B3LYP-D4/C-PCM gives the first intermediate in the aqueous cleavage of the Hf-O bond of Hf(OH)3-OTi(OH)3 (a cluster model of doped or mixed HfO2) by HCl (3 further explicit waters, etchant at 1 mol/L, its parts already together, a path on which the metal first binds the new group; at this point: with the bond whole and a new group other than water on the metal) an angle between the newly formed bond and the leaving-group bond of 85 °.